Calculated properties

DFT (LDA) run on orthorhombic Pd2Sc (Fddd) finished: density of states within about 0.2 eV of the Fermi level = 0.466 states/eV per atom
AM05 run on cubic AlWTaTi (F-43m) (remark: doubtful: the average over energy may be far from the value at the Fermi level itself, and can even change the other way) finished: density of states within about 0.2 eV of the Fermi level = 0.358 states/eV per atom
DFT-PBEsol run on orthorhombic AuTa (Cmme) finished: density of states within about 0.2 eV of the Fermi level = 0.731 states/eV per atom, mean Fermi velocity = 4.822 10⁵ m/s, shear modulus (Hill average) = 31.27 GPa, Young's modulus (Hill average) = 89.15 GPa, Drude plasma energy (mean over directions) = 6.587 eV, resistivity times mean free path, ρλ (mean over directions) = 7.842 10⁻¹⁶ Ω m²
DFT-PBEsol run on VTaP2 (Imm2), on the lattice of VMoP2 finished: density of states within about 0.2 eV of the Fermi level = 0.201 states/eV per atom, mean Fermi velocity = 2.783 10⁵ m/s, Drude plasma energy (mean over directions) = 1.668 eV, resistivity times mean free path, ρλ (mean over directions) = 76.05 10⁻¹⁶ Ω m²
DFT (LDA) run on cubic InCuZr (F-43m) finished: density of states within about 0.2 eV of the Fermi level = 0.129 states/eV per atom, shear modulus (Hill average) = 64.30 GPa, Young's modulus (Hill average) = 164.1 GPa, elastic constant C11 = 222.6 GPa, elastic constant C12 = 71.76 GPa, elastic constant C44 = 57.80 GPa
DFT (LDA) run on Zn3Si (Pmmm), on the lattice of Cu3Si finished: density of states within about 0.2 eV of the Fermi level = 0.264 states/eV per atom, mean Fermi velocity = 13.69 10⁵ m/s, Drude plasma energy (mean over directions) = 12.09 eV, resistivity times mean free path, ρλ (mean over directions) = 5.564 10⁻¹⁶ Ω m²
r²SCAN+rVV10 run on SrAgIn (Imm2), -0.75% biaxial strain in the (001) plane finished: density of states within about 0.2 eV of the Fermi level = 0.528 states/eV per atom, energy relative to the unstrained cell = 0.732 meV/atom, mean in-plane stress, positive in tension = -0.544 GPa
DFT (r2SCAN) run on SrLaAu2P2 (P-3m1), -3.6% uniaxial strain along [11-20] finished: density of states within about 0.2 eV of the Fermi level = 0.334 states/eV per atom, energy relative to the unstrained cell = 12.94 meV/atom, uniaxial stress, positive in tension = -5.029 GPa
LDA (VWN) run on antiperovskite ZnMn3N (Pm-3m) finished: density of states within about 0.2 eV of the Fermi level = 1.300 states/eV per atom, spin polarisation near the Fermi level = -20.91 %, largest spin moment on one atom = 2.251 μB [measured: ordered moment = 1 μB (cubic, for Mn, 4.2 K, Mn II site)]
DFT (LDA) run on Au2SnSb (R-3m) finished: density of states within about 0.2 eV of the Fermi level = 0.450 states/eV per atom, mean Fermi velocity = 10.25 10⁵ m/s
DFT (LDA) run on rhombohedral Pt3Se2 (R32) finished: density of states within about 0.2 eV of the Fermi level = 0.373 states/eV per atom
hybrid DFT (HSE06) run on tetragonal CuPtPd2 (P4/mmm), in the unit cell of Pd2PtAu finished: density of states within about 0.2 eV of the Fermi level = 1.020 states/eV per atom, mean Fermi velocity = 3.464 10⁵ m/s